{"compound": "α-AlAgO₂", "system": "molybdenum-on-aluminum substitution, 1 of 7 replaced", "method": "GGA-PBEsol", "net spin magnetic moment per cell [μB]": 2.969}
{"compound": "Sc₂Lu₂CS₃", "space_group": "Cmmm, No. 65", "method": "DFT-LDA", "average DOS within approximately ±0.4 eV of the Fermi level [states/eV per atom]": 0.310}
{"compound": "Nb₂TaSi₆(001) slab", "space_group": "C222, No. 21", "system": "19.7 Å thick", "method": "GGA-PBEsol", "vacuum work function [eV]": 4.15}
{"compound": "Zn₃Cd₃S₂Se₄", "space_group": "Pm, No. 6", "system": "chlorine-on-sulfur substitution (next to 2 Cd and 2 Zn), 1 of 4 replaced", "method": "r²SCAN", "computed maximum gap around the Fermi energy [eV]": 1.050, "computed HOMO-LUMO gap [eV]": 0.000}
{"compound": "Na2ZnSnS4", "space_group": "I-42m", "method": "HSE", "electron band mass [m_0]": 0.28}
{"compound": "Pd₃YBa₂Sb₄", "space_group": "C222, No. 21", "system": "lithium-on-palladium substitution (4-fold site), 1 of 9 replaced", "method": "r²SCAN", "energy of substitution [eV]": -0.32}
{"compound": "ZrF4", "space_group": "I41/amd", "system": "Hf substituting for Zr, 1 in 8", "method": "HSE", "computed maximum gap around the Fermi energy [eV]": 8.146, "computed HOMO-LUMO gap [eV]": 8.146}
{"compound": "EuGa2Al2", "space_group": "I4/mmm", "system": "(100) surface, 6.3 Å film", "method": "HSE", "remark": "doubtful: it includes the strain energy of another functional's geometry", "E_surf [J/m²]": 0.95}
{"compound": "Cu₇Ag₂", "space_group": "I4/mmm, No. 139", "method": "DFT-LDA", "remark": "doubtful: it includes the strain energy of another functional's geometry", "formation enthalpy [eV/atom]": 0.06}
{"compound": "GaNi₄Ta(010) slab", "space_group": "C2/m, No. 12", "system": "7.8 Å thick", "method": "GGA-PBEsol", "vacuum work function [eV]": 4.71}
{"compound": "infinite-layer CuCaO₂", "system": "nickel-on-copper substitution, 1 of 8 replaced", "method": "HSE", "remark": "doubtful: it includes the strain energy of another functional's geometry", "energy of substitution [eV]": -4.19}
{"compound": "InCuAg₄(110) slab", "space_group": "P4/mmm, No. 123", "system": "8.4 Å thick", "method": "DFT-LDA", "average DOS within approximately ±0.2 eV of the Fermi level [states/eV per atom]": 0.419}
{"compound": "Tl₂PdNaF₆", "space_group": "I4/mmm, No. 139", "method": "r²SCAN", "atomic volume [Å^3/atom]": 15.6}
{"compound": "Zr₃S₄Se₂", "space_group": "P3̄m1, No. 164", "system": "neutral sulfur monovacancy (site 1 of 2), 36-atom simulation cell", "method": "DD-r2SCANH", "remark": "doubtful: the moment doesn't fit the electron count, so bands are partly filled on this k-mesh", "computed maximum gap around the Fermi energy [eV]": 0.312, "computed HOMO-LUMO gap [eV]": 0.000, "net spin magnetic moment per cell [μB]": 1.488, "maximum local spin moment [μB]": 0.187}
{"compound": "HgZnS2", "space_group": "Pmn21", "method": "GGA-PBEsol", "K0 [GPa]": 68}
{"compound": "zinc-blende HgSe", "system": "phosphorus-on-mercury substitution, 1 of 16 replaced", "method": "HSE", "computed maximum gap around the Fermi energy [eV]": 0.571, "computed HOMO-LUMO gap [eV]": 0.000, "experimental value": "undoped HgSe (F-43m): band gap = 0.0 eV (zero-gap material)"}